Calculations on SrMg2AuSn (I4mm) with r²SCAN yield a plasma frequency of 4.65 eV, a root mean square (RMS) electron velocity on the Fermi surface of 7.23 ×10⁵ m/s, a ρλ of 17.5 ×10⁻¹⁶ Ω m², a minimum plasma energy ħω_p of 3.91 eV, a ħω_p (max) of 5.84 eV and a ρλ along the most favorable axis of 13.0 ×10⁻¹⁶ Ω m².

With r²SCAN, we obtain for orthorhombic LiTiO(AsO4) (Pnma, no. 62) an electron mass parallel to the b-axis of 3.3 mₑ and an effective electron mass in the a direction of 32 mₑ.

With HSE, we obtain for monoclinic TlRhF4 (C2/c, no. 15) a computed smallest direct band-gap energy Eg,dir of 2.76 eV, a computed electronic band gap Eg with SOC included of 2.62 eV and a computed direct gap Eg,dir with spin-orbit coupling included of 2.76 eV.

With r²SCAN, we obtain for rhombohedral NaScS2 (R-3m, no. 166) a Sc quadrupolar coupling constant CQ (absolute value) of 1.43 MHz, a max. NQR freq. (Sc) of 0.307 MHz, an EFG Vzz (S) of -0.155 ×10²¹ V/m², a S quadrupolar asymmetry parameter ηQ of 0.00, a S quadrupolar coupling constant CQ (absolute value) of 0.259 MHz and a max. NQR freq. (S) of 0.130 MHz.